Computed values

We ran r2SCAN on HSE06 geometries on a nearest-neighbor C_Si–Cl_C pair in 4H-SiC (space group P6₃mc, #186) (4H polytype, charge 0, spin 1/2, on the hexagonal site of C and the quasi-cubic site of Si, about Cs symmetry, nucleus: Si with 4 C at 1.88 to 1.91 Å and 1 Si at 2.65 Å, 2.65 Å from the atom with the most spin, mean of 2 alike) (remark: the isotropic part lacks core polarization) and found that its ²⁹Si isotropic hyperfine coupling constant is -18.2 MHz and its anisotropic ²⁹Si hyperfine constant b (A∥ = a + 2b) is -1.08 MHz.

When Coᵢ in diamond cubic Si (space group Fd-3m, #227) (charge 0, spin 1/2, about D3d symmetry, nucleus: Si with 4 Si at 2.36 to 2.37 Å, 3.52 Å from the atom with the most spin, mean of 2 alike) is calculated with DFT-HSE06 (remark: not HSE06's ground state; the isotropic part lacks core polarization), the ²⁹Si isotropic hyperfine coupling constant is -8.79 MHz and the anisotropic ²⁹Si hyperfine constant b (A∥ = a + 2b) is -0.41 MHz.

When Si on Hf's site next to Sn on Hf's site in monoclinic HfO2 (space group P21/c) (charge -1, spin 1/2, about C1 symmetry, nucleus: Si with 4 O at 1.65 to 1.72 Å, part of the defect, 3.92 Å from the atom with the most spin) is calculated with DFT-HSE06 (remark: this charge is never the stable one; the isotropic part lacks core polarization), the ²⁹Si isotropic hyperfine coupling constant is -21.6 MHz and the anisotropic ²⁹Si hyperfine constant b (A∥ = a + 2b) is -0.97 MHz.

When Ag on Si's site in zinc-blende SiGe (space group F-43m) (an ordered alloy, charge +1, spin 1, about Cs symmetry, nucleus: Si with 4 Ge at 2.40 Å, 5.97 Å from the atom with the most spin, mean of 4 alike) is calculated with PBEsol on HSE06 geometries (remark: the isotropic part lacks core polarization), the ²⁹Si isotropic hyperfine coupling constant is -4.13 MHz and the anisotropic ²⁹Si hyperfine constant b (A∥ = a + 2b) is -1.26 MHz.

When a nearest-neighbor Si_Al–Si_Al pair in alpha-Al₂O₃ (charge +1, spin 1/2, about C1 symmetry, nucleus: Si with 3 O at 1.70 to 1.73 Å, part of the defect and with the most spin) is calculated with DFT-HSE06 (remark: this charge is never the stable one; the isotropic part lacks core polarization), the ²⁹Si isotropic hyperfine coupling constant is -2387 MHz and the anisotropic ²⁹Si hyperfine constant b (A∥ = a + 2b) is -49.2 MHz.

When Rhᵢ in beta-Si₃N₄ (space group P6₃/m, #176) (charge 0, spin 1/2, about C1 symmetry, nucleus: Si with 4 N at 1.73 to 1.75 Å, 2.72 Å from the atom with the most spin) is calculated with PBEsol on HSE06 geometries (remark: the isotropic part lacks core polarization), the ²⁹Si isotropic hyperfine coupling constant is 1.99 MHz and the anisotropic ²⁹Si hyperfine constant b (A∥ = a + 2b) is -0.45 MHz.

When a nearest-neighbor Mg_Si–Kᵢ pair in α-quartz SiO₂ (space group P3₂21, #154) (charge 0, spin 1/2, about C1 symmetry, nucleus: Si with 4 O at 1.59 to 1.66 Å, 3.65 Å from the atom with the most spin) is calculated with r2SCAN on HSE06 geometries (remark: HSE06, which gave the structure, may spread the hole too far; the isotropic part lacks core polarization), the ²⁹Si isotropic hyperfine coupling constant is 7.41 MHz and the anisotropic ²⁹Si hyperfine constant b (A∥ = a + 2b) is -1.93 MHz.

When a nearest-neighbor Al_Si–N_O pair in tetragonal ZrSiO₄ (space group I4₁/amd, #141) (charge +3, spin 1/2, about C1 symmetry, nucleus: Si with 4 O at 1.62 to 1.64 Å, 3.04 Å from the atom with the most spin) is calculated with DFT-HSE06 (remark: the isotropic part lacks core polarization), the ²⁹Si isotropic hyperfine coupling constant is 0.01 MHz and the anisotropic ²⁹Si hyperfine constant b (A∥ = a + 2b) is -0.47 MHz.

When F on O's site next to Ti on Hf's site in HfSiO4 (space group I41/amd) (charge 0, spin 1/2, about Cs symmetry, nucleus: Si with 4 O at 1.62 to 1.63 Å, 3.45 Å from the atom with the most spin) is calculated with r2SCAN on HSE06 geometries (remark: the isotropic part lacks core polarization), the ²⁹Si isotropic hyperfine coupling constant is -6.97 MHz and the anisotropic ²⁹Si hyperfine constant b (A∥ = a + 2b) is -0.70 MHz.